Computed values

According to PBEsol, trigonal Ga2 N2 Sb1 Ti3 (P3m1, No. 156) (remark: without LO-TO splitting) has a highest optical phonon frequency at Γ of 591 cm⁻¹.